DFT results

Task: estimate the r²SCAN on HSE06 geometries result for S on O's site next to W on Hf's site in monoclinic HfO2 (P21/c) (charge 0, spin 1, on the O site with 3 Hf at a mean 2.08 Å, about C1 symmetry, nucleus: Hf with 6 O at 2.03 to 2.25 Å and 1 S at 2.53 Å, 3.49 Å from the atom with the most spin) (remark: hardly checked against measurements for such a metal; the isotropic part lacks core polarization).
Answer: ¹⁷⁷Hf Fermi contact hyperfine interaction 16.0 MHz and ¹⁷⁷Hf anisotropic hyperfine parameter b (A∥ = a + 2b) 0.63 MHz

Task: estimate the r²SCAN on HSE06 geometries result for a Ta–Si defect pair (Ta(Hf)–Si(Hf)) in hafnium zirconium oxide (HfZrO4) (Pc, #7) (polar orthorhombic phase, Hf and Zr in alternate (001) planes, charge 0, spin 1/2, about C1 symmetry, nucleus: Hf with 7 O at 2.03 to 2.29 Å, 3.74 Å from the atom with the most spin) (remark: hardly checked against measurements for such a metal; this charge is never the stable one; the isotropic part lacks core polarization).
Answer: ¹⁷⁷Hf Fermi contact hyperfine interaction 1.24 MHz and ¹⁷⁷Hf anisotropic hyperfine parameter b (A∥ = a + 2b) 0.41 MHz

Task: estimate the PBEsol on HSE06 geometries result for N on O's site next to N on O's site in HfSiO4 (I41/amd) (charge +1, spin 1/2, about C1 symmetry, nucleus: Hf with 6 O at 2.04 to 2.40 Å and 2 N at 2.14 to 2.25 Å, 2.14 Å from the atom with the most spin) (remark: a lower, rearranged state exists; the isotropic part lacks core polarization).
Answer: ¹⁷⁷Hf Fermi contact hyperfine interaction -10.3 MHz and ¹⁷⁷Hf anisotropic hyperfine parameter b (A∥ = a + 2b) 2.78 MHz

Task: estimate the r²SCAN on HSE06 geometries result for a Zr–Hf defect pair (Zr(Al)–Hf(Al)) in aluminum nitride (AlN) (charge -1, spin 1/2, about Cs symmetry, nucleus: Hf with 5 N at 2.08 to 2.86 Å, part of the defect, 2.78 Å from the atom with the most spin) (remark: hardly checked against measurements for such a metal; the isotropic part lacks core polarization).
Answer: ¹⁷⁷Hf Fermi contact hyperfine interaction 42.4 MHz and ¹⁷⁷Hf anisotropic hyperfine parameter b (A∥ = a + 2b) 12.7 MHz